Simulation summary

crystal  symmetry  functional  result
LiRhGa5  P4/mmm  r²SCAN  states at the Fermi level per eV per atom of its element (Rh 4d) 0.40; states at the Fermi level per eV per atom of its element (Ga 4s) 0.11; states at the Fermi level per eV per atom of its element (Ga 4p) 0.28
orthorhombic PdCs2Cl2F2  Cmmm  r2SCAN+rVV10  hole mass (along c) 3.0 m_e; hole mass (along a) 5.0 m_e; hole mass (along b) 44 m_e
monoclinic cerium titanium fluoride (CeTiF7)  P2_1  r2SCAN+U  mean electron mass 11.00 m_e
tetragonal intermetallic NiRuSn4  I4/mcm  r²SCAN  states at the Fermi level 0.41 per eV per atom
RbMnICl2  P21/m  r2SCAN+U+rVV10  energy of formation -1.6 eV/atom
tetragonal yttrium rhodium aluminum germanide (Y2RhAl4Ge2)  I4/mmm  r²SCAN  colour CIELAB (L*) 72; colour CIELAB (a*) 0.00; colour CIELAB (b*) -3; colour CIELAB (C*) 3
triclinic C8H8Cl2N4  P-1  r2SCAN+rVV10 shifted to the HSE06 gap  refractive index at 589 nm (nearly perpendicular to the bc plane) 1.56; refractive index at 589 nm (at 27° from c) 1.94; refractive index at 589 nm (at 7° from b) 2.01
pyrite-type CoTe2  -  r²SCAN  field gradient Vzz (Co) -2.93 ×10²¹ V/m²; field gradient's asymmetry (Co) 0.00; quadrupole coupling size (Co) 29.7 MHz; highest NQR line (Co) 6.37 MHz; field gradient Vzz (Te) 32.3 ×10²¹ V/m²; field gradient's asymmetry (Te) 0.00
inverse spinel Ga2CoO4  Imma  r2SCAN+U  energy above hull 22 meV/atom; density 6.06 g/cm³
monoclinic Ca4AsTe2Br  P2/m  r2SCAN+rVV10  energy of formation -1.8 eV/atom
monoclinic OsO3F2  P2_1/c  r2SCAN+rVV10  volume 13 Å³/atom
UNiP2  I4/mmm  r²SCAN  net moment 0.4 μB/atom
rhombohedral sodium thallium aluminum fluoride (Na2TlAlF6)  R3  r²SCAN  r2SCAN gap without the coupling 5.31 eV
monoclinic sodium scandium molybdenum oxide (Na2ScMoO4)  P2/m  r2SCAN+U  electron mass (at 17° from a) 2.4 m_e; electron mass (at 17° from the normal to the ab plane) 3.9 m_e; electron mass (along b) 5.4 m_e
cubic yttrium iridium germanide (Y4Ir7Ge6)  Im-3m  r²SCAN  mean Bader basin volume (Y) 13.3 Å³; mean Bader basin volume (Ir) 20.4 Å³; mean Bader basin volume (Ge) 16.0 Å³
hexagonal intermetallic Sc5ZrAl3  P6_3/mcm  r²SCAN  log moment slope with log volume 1.97; hydrostatic bulk modulus 77.4 GPa
cubic cobalt ruthenium zinc germanide (CoRuZnGe)  F-43m  r²SCAN  log moment slope with log volume 4.71; hydrostatic bulk modulus 185 GPa
triclinic C17H13FN2OS  P-1  HSE06  computed band gap 2.5 eV
monoclinic intermetallic La6RhPd3  P2_1/c  r²SCAN  mean Bader basin volume (La) 27.6 Å³; mean Bader basin volume (Rh) 31.5 Å³; mean Bader basin volume (Pd) 34.7 Å³
orthorhombic barium lanthanum tin selenide (Ba2LaSnSe5)  Cmc2_1  r2SCAN+rVV10  elastic constant (C44) 16.9 GPa; elastic constant (C55) 26.2 GPa; elastic constant (C66) 22.6 GPa
tetragonal silver copper iodide (Ag3CuI4)  I-42m  r2SCAN+rVV10 shifted to the HSE06 gap  refractive index at long wavelengths 2.19; electronic permittivity 4.78; refractive index at 589 nm 2.32; birefringence at long wavelengths 0.004; birefringence at 589 nm 0.006; onset of direct absorption at 1 per μm 2.45 eV
triclinic LiRb2PS4  P-1  r2SCAN+rVV10 shifted to the HSE06 gap  refractive index at 589 nm (at 30° from b) 2.01; refractive index at 589 nm (at 40° from c) 2.01; refractive index at 589 nm (at 55° from a) 2.02
monoclinic PaLi3Br2Cl6  C2/m  HSE06  computed band gap 2.6 eV
tetragonal thallium iron fluoride (Tl2FeF5)  P4/mmm  r2SCAN+U  nearest neighbours (Fe–F) 1.92 Å; nearest neighbours (Tl–F) 2.96 Å
monoclinic calcium yttrium magnesium selenide (Ca2YMgSe4)  P2/m  r²SCAN  interband ε2 (0.5 eV) 0.71; interband ε2 (0.75 eV) 0.34; interband ε2 (1 eV) 0.73; interband ε2 (1.25 eV) 2.6; interband ε2 (1.5 eV) 1.5; interband ε2 (2 eV) 0.71
Fe2Rh5Cu  I4/mmm  r²SCAN  site moments (Fe) 3.37 μB; site moments (Cu) 0.19 μB
Sr4RuNbO8  Cmmm  r²SCAN  electron density of states mass 5.9 m_e; effective density of conduction states at 300 K 3.6e+20 per cm³; distance to the next conduction band of its spin 1.34 eV; hole mass 1.9 m_e; hole density of states mass 2.6 m_e; effective density of valence states at 300 K 1.1e+20 per cm³
tetragonal platinum thallium arsenide (Pt5TlAs)  P4/mmm  r²SCAN  absorption of a small sphere in water (400 to 700 nm) 13 μm²/μm³; absorption of a small sphere in water (700 to 1350 nm) 2.8 μm²/μm³
orthorhombic lanthanum gold silicide (LaAu4Si2)  Cmmm  r²SCAN  width of hyperbolic range 0.00 eV; mean interband ε2 from 800 to 2500 nm 31
cubic barium manganese tin oxide (Ba2MnSnO6)  Fm-3m  HSE06  computed band gap 1.6 eV
triclinic vanadium selenide (V2Se3)  P1  r²SCAN  mean electron mass 3.20 m_e
orthorhombic LiH2Cl  Amm2  r2SCAN+rVV10  hole mass (along a) 4.4 m_e; hole mass (along c) 7.6 m_e; hole mass (along b) 9.7 m_e